amorphous Al2O3 (bare surface), etch step (*Br)(*O)(*OH)2AlBr2 → the surface without it + AlBr3(g) (AlBr3 leaving; once the site has reacted with 3 HBr), at the Al that starts bonded to O at 1.86, O at 1.92, O at 1.96, Br at 2.42, Br at 2.60 and Br at 2.65 Å, whose 1.92 Å bond breaks, whose 1.86 Å bond breaks, whose 1.96 Å bond breaks, 1.11 nm² cell; r2SCAN+rVV10 (remark: one patch of a glass that a learned potential made); Δμ_⊥ per cell (outward positive, post-step minus pre-step surface, any gas product gone) 0.86 e Å
Si(110), with one H on each top Si atom, etch step (*Si)(*SiH)2SiI + HI(g) → (*Si)(*SiH)SiI2 + *SiH2 (HI breaking the Si-Si chain bond), 1.25 nm² cell; r2SCAN+rVV10; μ_⊥(products adsorbed) − μ_⊥(initial surface) per cell, positive toward the vacuum -0.32 e Å
α-cristobalite SiO2 cut along the (101) plane and hydroxylated to 4.9 Q³ Si–OH groups per nm², etch step (*O)3SiF + H2O(g) → (*O)2SiF(OH) + *OH (H2O breaking the Si-O back bond; biaxially strained by -2%), in-plane cell area of 1.57 nm²; r2SCAN+rVV10; μ_⊥(products adsorbed) − μ_⊥(initial surface) per cell, positive toward the vacuum 0.25 e Å
amorphous InGaZnO4 with 6.9 OH per nm², reaction O-SiMe2(NMe2)* + H2O → O-SiMe2(OH)* + HNMe2 (co-reactant's ligand exchange; following O-H* + SiMe2(NMe2)2 → O-SiMe2(NMe2)* + HNMe2; the grafted Si is bonded to one O of the surface), 1.16 nm² cell; r2SCAN+rVV10 (remark: one patch of a glass that a learned potential made); outward dipole of the supercell after the reaction and removal of any gaseous by-product, minus that of the pre-reaction surface -0.34 e Å